First-principles data

Formula & Space group & experimental value & Method & Result \\
\hline
hexagonal RbSc$_9$Zr$_4$O$_2$ & P$\bar{6}$m2 & - & r2SCAN & ρ$_{calc}$ 4.18 g/cm^3; decomposition energy ΔE$_d$ (compound minus competing phases) 109 meV/atom; energy of cohesion 4.79 eV atom⁻¹; density of states at the Fermi energy 0.64 per eV per atom \\
monoclinic Zn$_4$TiW$_3$O$_{12}$ & Cm & - & r2SCAN & ρ$_{calc}$ 7.93 g/cm^3; decomposition energy ΔE$_d$ (compound minus competing phases) 22 meV/atom; energy of cohesion 5.53 eV atom⁻¹ \\
orthorhombic CaNb$_2$O$_4$ & Cmcm & - & r2SCAN & ρ$_{calc}$ 5.77 g/cm^3; decomposition energy ΔE$_d$ (compound minus competing phases) 249 meV/atom; energy of cohesion 6.44 eV atom⁻¹; density of states at the Fermi energy 0.30 per eV per atom \\
tetragonal CoZn & P4/mmm & - & r2SCAN & ρ$_{calc}$ 8.56 g/cm^3; decomposition energy ΔE$_d$ (compound minus competing phases) 71 meV/atom; energy of cohesion 3.09 eV atom⁻¹; density of states at the Fermi energy 0.59 per eV per atom \\
orthorhombic Pd$_3$Te$_2$ & Cmcm & density = 9.87 g/cm³ (Rh3Te2 type, X-ray density, X-ray diffraction) & PBEsol & ρ$_{calc}$ 9.95 g/cm^3; decomposition energy ΔE$_d$ (compound minus competing phases) 39 meV/atom; density of states at the Fermi energy 0.55 per eV per atom \\
hexagonal BaAl$_2$As$_2$ & P6$_3$/mmc & - & r2SCAN+rVV10 & ρ$_{calc}$ 4.33 g/cm^3; decomposition energy ΔE$_d$ (compound minus competing phases) 92 meV/atom; energy of cohesion 3.96 eV atom⁻¹ \\
orthorhombic RuTaO$_4$ & P2$_1$2$_1$2 & - & r2SCAN & ρ$_{calc}$ 8.68 g/cm^3; decomposition energy ΔE$_d$ (compound minus competing phases) 64 meV/atom; energy of cohesion 6.46 eV atom⁻¹ \\
tetragonal Ca$_2$TaRu$_2$ & I4/mmm & - & r2SCAN & ρ$_{calc}$ 7.23 g/cm^3; decomposition energy ΔE$_d$ (compound minus competing phases) 47 meV/atom; energy of cohesion 5.11 eV atom⁻¹; density of states at the Fermi energy 0.52 per eV per atom \\